First-principles data

TiTaNb2N4 (P3m1) by DFT (LDA) (remark: doubtful: it includes the strain energy of another functional's geometry) -> formation energy -1.6 eV/atom
NbPt2Si3 (Pmc21) by DFT (LDA) -> formation energy -0.7 eV/atom